Calculated properties

We ran r2SCAN on the asymmetric 41.0° grain boundary (1 -11 7)/(3 -3 1) (Σ57) in CsCl-type RuAl and found that its excess volume per area, ΔV/A is 0.38 angstrom, its smallest distance between two Al atoms is 2.64 angstrom, its minimum Al-Ru distance is 2.35 angstrom and its smallest distance between two Ru atoms is 2.33 angstrom.

We ran r2SCAN on the asymmetric 90° grain boundary (-2 -2 1)/(1 2 -2) in C49 ZrSi2 (remark: nearly the same lattice carries on across it, as at a twin) and found that its excess volume per area, ΔV/A is 0.11 angstrom, its smallest distance between two Si atoms is 2.34 angstrom, its minimum Si-Zr distance is 2.59 angstrom and its smallest distance between two Zr atoms is 2.98 angstrom.

When the asymmetric 40.5° grain boundary (5 -14 3)/(-5 -13 6) (Σ23) in L12 Al3Sc is calculated with r2SCAN, the excess volume per area, ΔV/A is 0.44 angstrom, the smallest distance between two Al atoms is 2.50 angstrom, the minimum Al-Sc distance is 2.67 angstrom and the smallest distance between two Sc atoms is 3.09 angstrom.